Calculated properties

| compound | symmetry | case | theory | result |
|---|---|---|---|---|
| Ba2Ca2O2SeTe | P3m1 | - | r²SCAN | frequency of the lowest Γ-point optical mode (negative values denote imaginary frequencies) 49.50 1/cm; average high-frequency dielectric constant 4.062; long-wavelength refractive index n_∞ averaged over polarisation directions 2.015; n_e − n_o -0.019 |
| In2Ga3PAs4 | No. 160 | - | SG4 | frequency of the lowest Γ-point optical mode (negative values denote imaginary frequencies) 33.42 1/cm |
| PbO | No. 87 | - | rVV10 | frequency of the lowest Γ-point optical mode (negative values denote imaginary frequencies) 26.70 1/cm |
| Rh5Ni | No. 123 | -1% uniaxial strain along [001] | MACE-MPA-0 (machine-learned potential) | frequency of the lowest Γ-point optical mode (negative values denote imaginary frequencies) 96.49 1/cm |
| Nb2Mo3 | No. 166 | at 6 GPa | r²SCAN | frequency of the lowest Γ-point optical mode (negative values denote imaginary frequencies) 207.0 1/cm |
| Ca4TeSe3 | R-3m | - | PET-OMat-S+D3(BJ) (machine-learned potential) | frequency of the lowest Γ-point optical mode (negative values denote imaginary frequencies) 68.70 1/cm |
| MgCdZnO3 | No. 164 | -2% uniaxial strain along [0001] | r²SCAN+D4 | frequency of the lowest Γ-point optical mode (negative values denote imaginary frequencies) 64.60 1/cm; average high-frequency dielectric constant 4.393; long-wavelength refractive index n_∞ averaged over polarisation directions 2.096 |
| Cd2Hg2ZnS5 | No. 160 | +1.5% biaxial strain in the (0001) plane | PET-OMAD-S (machine-learned potential) | frequency of the lowest Γ-point optical mode (negative values denote imaginary frequencies) 20.07 1/cm |
| NaNb3O8 | No. 15 | - | HSE | frequency of the lowest Γ-point optical mode (negative values denote imaginary frequencies) 72.98 1/cm |
| GaAlNP | No. 160 | at 6 GPa | r²SCAN | frequency of the lowest Γ-point optical mode (negative values denote imaginary frequencies) 110.2 1/cm |
| AgAlSnS4 | No. 82 | - | r²SCAN | frequency of the lowest Γ-point optical mode (negative values denote imaginary frequencies) 57.58 1/cm; average high-frequency dielectric constant 5.628; long-wavelength refractive index n_∞ averaged over polarisation directions 2.372; n_e − n_o -0.039 |
| Z phase (NbCrN) | - | -2% uniaxial strain along [001] | HSE | frequency of the lowest Γ-point optical mode (negative values denote imaginary frequencies) 147.1 1/cm |